formula, symmetry, case, method, result, experiment
α-silver gallium oxide, "R-3m, rhombohedral", -, DFT (r2SCAN), mass per unit volume 7.27 g/cc; decomposition energy ΔEd (compound minus competing phases) -63 meV/atom; cohesive energy (E_coh) 4.27 eV per atom, -
orthorhombic Mg2PdO4 (magnesium palladium oxide), "Cmmm, orthorhombic", -, DFT (r2SCAN), mass per unit volume 4.82 g/cc; decomposition energy ΔEd (compound minus competing phases) -16 meV/atom; cohesive energy (E_coh) 4.65 eV per atom, -
hexagonal Mg3Ti2BeB12 (magnesium titanium beryllium boride), "P6mm, hexagonal", -, DFT (r2SCAN), mass per unit volume 3.22 g/cc; cohesive energy (E_coh) 5.56 eV per atom; electronic DOS g(EF) 0.177 per eV per atom, -
tetragonal BeInAlS4 (beryllium indium aluminum sulfide), "I-4, tetragonal", -, DFT (r2SCAN), mass per unit volume 3.16 g/cc; decomposition energy ΔEd (compound minus competing phases) 9 meV/atom; cohesive energy (E_coh) 4.15 eV per atom, -
cubic Cs3RbSiTe4, "P-43n, cubic", nonmagnetic calculation, r²SCAN+rVV10, mass per unit volume 4.07 g/cc; cohesive energy (E_coh) 3.03 eV per atom, -
orthorhombic CsGaSb4 (cesium gallium antimonide), "Pnma, orthorhombic", -, DFT (r2SCAN), mass per unit volume 5.25 g/cc; decomposition energy ΔEd (compound minus competing phases) -41 meV/atom; cohesive energy (E_coh) 2.63 eV per atom, -
Bi6RuO12, P-1, -, DFT (r2SCAN), mass per unit volume 9.02 g/cc; decomposition energy ΔEd (compound minus competing phases) 25 meV/atom; cohesive energy (E_coh) 4.06 eV per atom; electronic DOS g(EF) 0.17 per eV per atom, -
cubic Li-Al compound Li3Al, "Pm-3m, cubic", -, DFT (r2SCAN), mass per unit volume 1.15 g/cc; decomposition energy ΔEd (compound minus competing phases) 101 meV/atom; cohesive energy (E_coh) 2.11 eV per atom; electronic DOS g(EF) 0.42 per eV per atom, -
orthorhombic YMg3Si4 (yttrium magnesium silicide), "Amm2, orthorhombic", -, DFT (r2SCAN), mass per unit volume 2.87 g/cc; decomposition energy ΔEd (compound minus competing phases) 190 meV/atom; cohesive energy (E_coh) 3.66 eV per atom; electronic DOS g(EF) 0.39 per eV per atom, -
rhombohedral CuRhO2 (copper rhodium oxide), "R-3m, rhombohedral", -, r²SCAN+U, mass per unit volume 7.97 g/cc; decomposition energy ΔEd (compound minus competing phases) 230 meV/atom, -
monoclinic Ni2VO4F, "C2/c, monoclinic", -, r²SCAN+U, mass per unit volume 4.46 g/cc; decomposition energy ΔEd (compound minus competing phases) 76 meV/atom, -
gamma′-gallium selenide, -, -, r²SCAN+rVV10, mass per unit volume 5.02 g/cc; decomposition energy ΔEd (compound minus competing phases) -86 meV/atom; cohesive energy (E_coh) 3.54 eV per atom, GaSe (phase not stated): density 5.03 g/cm³ (298 K)
MoPt2-type WPt2, -, -, DFT (r2SCAN), mass per unit volume 20.95 g/cc; decomposition energy ΔEd (compound minus competing phases) -75 meV/atom; cohesive energy (E_coh) 6.79 eV per atom; electronic DOS g(EF) 0.55 per eV per atom, -
orthorhombic Ca5Al2P6 (calcium aluminum phosphide), "Pbam, orthorhombic", -, DFT (r2SCAN), mass per unit volume 2.56 g/cc; decomposition energy ΔEd (compound minus competing phases) 12 meV/atom; cohesive energy (E_coh) 4.13 eV per atom, -
orthorhombic Mg-Ga-Al compound MgGaAl4, "Cmcm, orthorhombic", -, optB86b-vdW, mass per unit volume 3.19 g/cc; decomposition energy ΔEd (compound minus competing phases) 77 meV/atom; electronic DOS g(EF) 0.38 per eV per atom, -
NaInAs2, P-421m, -, r²SCAN+rVV10, mass per unit volume 4.65 g/cc; decomposition energy ΔEd (compound minus competing phases) 93 meV/atom; cohesive energy (E_coh) 2.82 eV per atom, -
cubic In8AsO8, "Fm-3m, cubic", -, DFT (PBEsol), mass per unit volume 6.39 g/cc; decomposition energy ΔEd (compound minus competing phases) 181 meV/atom; electronic DOS g(EF) 0.38 per eV per atom, -
InAlF4, Cc, -, DFT (r2SCAN), mass per unit volume 4.42 g/cc; decomposition energy ΔEd (compound minus competing phases) 15 meV/atom; cohesive energy (E_coh) 4.76 eV per atom, -
KSe3, C2, -, r²SCAN+rVV10, mass per unit volume 3.77 g/cc; decomposition energy ΔEd (compound minus competing phases) 67 meV/atom; cohesive energy (E_coh) 2.80 eV per atom, -
trigonal Sr6Y2ZrN6 (strontium yttrium zirconium nitride), "P-31m, trigonal", -, DFT (r2SCAN), mass per unit volume 4.56 g/cc; decomposition energy ΔEd (compound minus competing phases) 72 meV/atom; cohesive energy (E_coh) 4.70 eV per atom; electronic DOS g(EF) 0.26 per eV per atom, -
tetragonal Ca5Bi2O5 (calcium bismuth oxide), "P4/mmm, tetragonal", -, rev-vdW-DF2, mass per unit volume 5.51 g/cc; decomposition energy ΔEd (compound minus competing phases) 89 meV/atom; electronic DOS g(EF) 0.11 per eV per atom, -
monoclinic Bi(IO3)(SeO4), "P21/c, monoclinic", -, r²SCAN+rVV10, mass per unit volume 6.48 g/cc; decomposition energy ΔEd (compound minus competing phases) -17 meV/atom; cohesive energy (E_coh) 3.47 eV per atom, -
BaPt2B2, I4/mmm, -, DFT (LDA), mass per unit volume 10.85 g/cc; decomposition energy ΔEd (compound minus competing phases) 258 meV/atom; electronic DOS g(EF) 0.27 per eV per atom, -
hexagonal Fe3AlTe2 (iron aluminum telluride), "P63/mmc, hexagonal", -, DFT (r2SCAN), mass per unit volume 6.02 g/cc; decomposition energy ΔEd (compound minus competing phases) 143 meV/atom; cohesive energy (E_coh) 3.80 eV per atom; electronic DOS g(EF) 0.65 per eV per atom, -
AgHg2AlTe4, I-42m, -, r²SCAN+rVV10, mass per unit volume 6.70 g/cc; decomposition energy ΔEd (compound minus competing phases) 2 meV/atom; cohesive energy (E_coh) 2.58 eV per atom, -
rhombohedral MgGe4Te5, "R-3m, rhombohedral", -, r²SCAN+rVV10, mass per unit volume 6.02 g/cc; decomposition energy ΔEd (compound minus competing phases) 62 meV/atom; cohesive energy (E_coh) 3.26 eV per atom, -
tetragonal copper(I) perrhenate (CuReO4), "I-4, tetragonal", -, r²SCAN+U, mass per unit volume 3.85 g/cc; decomposition energy ΔEd (compound minus competing phases) 34 meV/atom, CuReO4 (phase not stated): density 5.7 g/cm³
Rh2Ir, R-3m, -, DFT (PBEsol), mass per unit volume 16.06 g/cc; electronic DOS g(EF) 1.23 per eV per atom, -
rhombohedral LiBa3CeMgCd4As7, "R3m, rhombohedral", -, DFT (r2SCAN), mass per unit volume 5.61 g/cc; decomposition energy ΔEd (compound minus competing phases) 24 meV/atom; cohesive energy (E_coh) 3.20 eV per atom, -
orthorhombic actinium oxide (Ac2O3), "Cmcm, orthorhombic", -, DFT (r2SCAN), mass per unit volume 9.06 g/cc; decomposition energy ΔEd (compound minus competing phases) 9 meV/atom; cohesive energy (E_coh) 6.70 eV per atom, "Ac2O3 (hexagonal La2O3 type, P-3m1): density 9.19 g/cm³ (X-ray diffraction)"
tetragonal V-W-Zn compound V6W3Zn, "P4/mmm, tetragonal", -, DFT (r2SCAN), mass per unit volume 10.83 g/cc; decomposition energy ΔEd (compound minus competing phases) 33 meV/atom; cohesive energy (E_coh) 5.38 eV per atom; electronic DOS g(EF) 0.82 per eV per atom, -
orthorhombic Zr4AlN2 (zirconium aluminum nitride), "Cmcm, orthorhombic", -, DFT (r2SCAN), mass per unit volume 6.29 g/cc; decomposition energy ΔEd (compound minus competing phases) 53 meV/atom; cohesive energy (E_coh) 6.42 eV per atom; electronic DOS g(EF) 0.37 per eV per atom, -